Formula	Symmetry	Method	Hole conductivity effective mass (directional harmonic mean) [m₀]
SiGe3O8	Immm	PBEsol+D3	1.271